Simulation summary

the Σ3 (110)/(114)[1-10] asymmetric tilt grain boundary in rock-salt TiN / RPBE (remark: not checked against measurements) / grain boundary energy: 1.545 J/m²
67° (1 -2 0)/(-1 -4 2) asymmetric grain boundary in MnP-type RhSi / RPBE (remark: not checked against measurements) / grain boundary energy: 0.88 J/m²
asymmetric 67° (-4 7 -1)/(1 -6 13) GB in C11b-WSi₂ / RPBE (remark: not checked against measurements) / grain boundary energy: 1.99 J/m²
Σ51 (551)[1-10] symmetric tilt grain boundary in rock-salt MgO / DFT-HSE06 (remark: not checked against measurements; a lower structure may exist) / grain boundary energy: 1.891 J/m²
[111] asymmetric tilt GB, 56.4°, (-5 9 -4)/(-18 7 11), in fcc Ir / DFT-r2SCAN (remark: not checked against measurements; may depend on the cell's size) / grain boundary energy: 1.42 J/m²
(20-23)[1-210] symmetric tilt grain boundary in AlB2-type TiB2 / RPBE (remark: not checked against measurements) / grain boundary energy: 3.196 J/m²
Σ39 (111) twist grain boundary in diamond-cubic Si / DFT-HSE06 (remark: not checked against measurements) / grain boundary energy: 0.613 J/m²
the Σ37 (610)[001] symmetric tilt grain boundary in CsCl-type NiAl / DFT-r2SCAN (remark: not checked against measurements) / grain boundary energy: 1.091 J/m² / excess volume per area: 0.29 Å